compound, symmetry, system, method, average electron effective mass [m0], lab value
cubic LiCuS, F-43m, -, PBEsol+D3(BJ), 0.21, -
CuPt-ordered InGaP2, -, -, revPBE, 0.10, "InGaP2 (partially ordered, R3m): electron mass = 0.08 m_e (film, from linear shift of interface free-electron to acceptor line in GaAs/InGaP2 heterostructure, magneto-photoluminescence)"
rhombohedral NaInBr4, R-3m, -, PBE, 0.31, -
trigonal GaAlAs2, P3m1, -, r2SCAN, 0.16, -
orthorhombic Na2MgSe2, Ibam, under uniaxial strain of -1.2% in the [001] direction, PBEsol, 0.21, -
orthorhombic Ba2TiPbO6, Amm2, "+3% biaxial strain in (001), no Poisson relaxation", TPSS, 0.56, -
monoclinic ScInN2, Pm, -, PBE, 0.37, -
Sc2CS, P3m1, -, r2SCAN, 1.19, -